Simulation summary

Calculations on the neutral point defect As$_{i}$ in Ga$_{6}$NP$_{2}$As$_{3}$ [C2] (36 atoms/cell) with PBEsol yield a calculated gap between the highest occupied and lowest unoccupied levels of 0.000 eV.
With LAK, we obtain for Heusler ScPd$_{2}$Pb a density of states within about 0.4 eV of the Fermi energy of 0.451 states/eV per atom.
Calculations on FeN$_{2}$ [Pnnm] with LDA yield a volume per atom of 7.2 Å³/atom.
Calculations on the point defect Sn$_{Al}$ (next to 4 As) in GaAl$_{3}$P$_{2}$As$_{2}$ [P$\bar{4}$m2] (1/12 substitution) with r2SCAN yield a calculated largest E$_{g}$ near the Fermi energy of 1.499 eV and a calculated gap between the highest occupied and lowest unoccupied levels of 0.000 eV.
Calculations on the (001) surface of Au$_{2}$GeBi$_{2}$ [P$\bar{1}$] (9.0 Å slab) with LDA yield a density of states within about 0.2 eV of the Fermi energy of 0.442 states/eV per atom.
With r2SCAN, we obtain for the neutral point defect C$_{i}$ in V$_{5}$Co [Cmmm] (36 atoms/cell) a largest atomic shift in the host crystal of 0.356 angstrom.
With r2SCAN+D3(BJ), we obtain for In$_{3}$Se$_{2}$S [C2/m] an a of 11.63 angstrom, a unit-cell edge length b of 4.050 angstrom and a cell parameter along the c axis of 14.09 angstrom.
With MS0, we obtain for the neutral point defect v$_{Ru}$ in RuRh$_{3}$ [I4/mmm] (32-atom host supercell, Rh-rich regime) (remark: doubtful: it includes the strain energy of another functional's geometry) a formation energy E$_{f}$ of 2.06 eV.